pristine p(2×2)-reconstructed Ge(100) with buckled dimers, Ti atom (in Cl3Ti; bonded to 3 Cl, and to 2 Ge of the surface) of the adsorbed product of the step TiCl4 → TiCl3* + Cl*, surface concentration Γ = 0.78 nm⁻²
functional: r2SCAN+rVV10
remark: the product may have lower forms
shortest bond length Ti-Cl: 2.17 Å
longest bond length Ti-Cl: 2.36 Å
shortest bond length Ti-Ge (to the surface): 2.50 Å
longest bond length Ti-Ge (to the surface): 3.00 Å
height above the adsorbate-free surface's top heavy atom: 1.2 Å